Computed values

According to r²SCAN+rVV10, titanium ad-atom on a single freestanding sheet of 2H-phase WSe2 has a most stable charge with Fermi level in mid gap of 1 e. According to rev-vdW-DF2, N2 substituting for S in freestanding monolayer 2H-MoS2 has a most stable charge with Fermi level in mid gap of 0.00 e.